| Crystal | Case | Functional | Remark | ⁷¹Ga quadrupolar coupling constant C_Q [MHz] | Asymmetry ηQ of the quadrupole coupling tensor |
|---|---|---|---|---|---|
| gallium zinc oxide (amorphous, 2 Ga per 1 Zn) | Ga atom (bonded to 4 O; 3.07 Å from the defect) (the lower in coupling of 2 such) at an O vacancy (charge +2; the missing O was bonded to 2 Ga and 1 Zn; nearest metals Ga at 1.8 Å, Zn at 2.3 Å, Ga at 2.4 Å, Ga at 3.1 Å and Ga at 3.1 Å) | r2SCAN meta-GGA | such values missed their lab check; a learned potential made the glass | -11.7 | 0.51 |